formula; space group; system; method; remark; (2+/0) defect level above the top of the valence band [eV]; (2+/0) defect level below the bottom of the conduction band [eV]; (0/2−) defect level above the top of the valence band [eV]; (0/2−) defect level below the bottom of the conduction band [eV]
BiIn2GaS6; P21/m; S-site vacancy (V_{S}), at (0.01, 0.25, 0.78) on a 2e lattice site; DD-RSH-CAM; further charges may be stable; 1.67; 1.33; 2.22; 0.78